| Formula | Space group | Method | Result |
|---|---|---|---|
| YbCa₂SrSb₂O | I4mm, #107 | r²SCAN+rVV10 | interband ε2 (0.5 eV) 3.0; interband ε2 (0.75 eV) 2.7; interband ε2 (1 eV) 4.4; interband ε2 (1.25 eV) 2.5; interband ε2 (1.5 eV) 1.8; interband ε2 (2 eV) 2.6 |
| tetragonal Ba$_{2}$Ag$_{4}$Zn$_{3}$Al | P-4m2, no. 115 | DFT (r2SCAN) | energy of formation -0.20 eV/atom |